Simulation summary

Calculations on tetragonal AlMn (space group P4/mmm) (P = 5 GPa) with GGA-PBEsol yield a calculated E_gap of 0.00 eV.
Calculations on monoclinic Au₄Ca₃Li₄Y (space group Cm) with GGA-PBEsol yield a calculated E_gap of 0.00 eV.
Calculations on ZrMo2O8 (space group Pmn21) (-1% uniaxial strain along [001]) with DD-RSH-CAM yield a calculated E_gap of 6.40 eV.
With HISS, we obtain for cubic Cu₃Ta (space group Fm3̄m) a calculated E_gap of 0.00 eV.
With SCAN0, we obtain for rhombohedral CdInO₄Sc (space group R3m) a calculated E_gap of 3.66 eV.
With HSE, we obtain for monoclinic AsN₄PSr (space group Cc) a calculated E_gap of 4.33 eV.
Calculations on tetragonal GeRb₂Te₄Zn (space group I4̄2m) with DD-RSH-CAM yield a calculated E_gap of 1.76 eV.
With DD-PBE0, we obtain for trigonal ordered Cd₀.₅Zn₀.₅S (space group P3m1) a calculated E_gap of 2.51 eV.
With HSE, we obtain for Zn2CdS2Se (space group Cmc21) a calculated E_gap of 2.54 eV.
Calculations on alpha-GaN ((101̄0)-plane biaxial strain: +2%, cell clamped out of plane) with DD-r2SCANH yield a calculated E_gap of 3.09 eV. As measured, unstrained GaN (wurtzite, P63mc) has a band gap of 3.39 eV (298 K).
With DFT-LDA, we obtain for 2H-Se₂W (space group P6₃/mmc) (+4.5% [11̄00]/[112̄0] shear strain) a calculated E_gap of 0.83 eV. When Se2W (P63/mmc) is measured, the band gap is 1.2 eV (n-type).
With GGA-PBEsol, we obtain for rhombohedral C₂HfNb (space group R3̄m) ((112̄0)-plane biaxial strain: +3%, cell clamped out of plane) a calculated E_gap of 0.00 eV.
With HSE, we obtain for orthorhombic CdGaInO₄ (space group Imma) (in the InGaZnO₄ lattice) a calculated E_gap of 3.19 eV.
Calculations on Pb2Sn2Se2TeS (space group Cm) (+1.6% uniaxial strain along [010]) with r²SCAN yield a calculated E_gap of 0.40 eV.
Calculations on rhombohedral Au₂SnSr (space group R3̄m) with r²SCAN yield a calculated E_gap of 0.00 eV.
Calculations on Nb2IrPt5 (space group I4/mmm) (-2% uniaxial strain along [100]) with optB88-vdW yield a calculated E_gap of 0.00 eV.
Calculations on tetragonal GaGePt₂Sr₂ (space group P4mm) with GGA-PBEsol yield a calculated E_gap of 0.00 eV.
With rev-vdW-DF2, we obtain for tetragonal CuHfSc₄ (space group P4/mmm) (in the Sc₄HfAg lattice) a calculated E_gap of 0.00 eV.
Calculations on rhombohedral ordered Sc₀.₅Ga₀.₅N (space group R3̄m) (uniaxially strained by +2.4% along [112̄0]) with HSE yield a calculated E_gap of 2.60 eV.
Calculations on tetragonal CoIr₄ (space group I4/m) with GGA-PBEsol yield a calculated E_gap of 0.00 eV.
Calculations on gamma-InSe (uniaxially strained by -2.4% along [112̄0]) with rev-vdW-DF2 yield a calculated E_gap of 0.30 eV. Measurements on unstrained InSe (rhombohedral, R3m) find a band gap of 1.32 eV (indirect).
With r2SCAN50, we obtain for monoclinic AsGaIn₃P₃ (space group Pm) (-0.75% (001) biaxial strain) a calculated E_gap of 3.48 eV.
Calculations on tetragonal Lu₂O₂Pt (space group I4/mmm) (in the La₂PtO₂ lattice) with r²SCAN yield a calculated E_gap of 0.00 eV.
With vdW-DF-C09, we obtain for Hf5S3Se5Te2 (space group P3m1) (+4.5% biaxial strain in the (0001) plane, other dimensions held) (remark: doubtful: the gap is so narrow that the bands may be crossed or inverted) a calculated E_gap of 0.10 eV.
With HSE, we obtain for orthorhombic As₃GaIn₄P₂ (space group Imm2) (+2% (001) biaxial strain) a calculated E_gap of 0.67 eV.
With r2SCAN+D3(BJ)+SOC, we obtain for TaNb2Cu6In3 (space group Cmmm) a calculated E_gap of 0.00 eV.
With r²SCAN, we obtain for CdBeSSe (space group Pmn21) (+1.6% biaxial strain in the (001) plane) a calculated E_gap of 2.44 eV.
Calculations on orthorhombic AlGaSc (space group Cmcm) (in the ScAlSi lattice) with HSE yield a calculated E_gap of 0.00 eV.
Calculations on N3Cl (space group Cmc21) with HISS yield a calculated E_gap of 4.61 eV.
Calculations on triclinic AlGaIn₂Se₄ (space group P1) with HSE yield a calculated E_gap of 1.01 eV.
With sX-LDA, we obtain for rhombohedral C₂SiTi (space group R3m) (uniaxial ε_[0001] = +1%, ε⊥ = 0) a calculated E_gap of 1.74 eV.
Calculations on tetragonal AlTi₂W (space group P4₂/mmc) with DFT-LDA yield a calculated E_gap of 0.00 eV.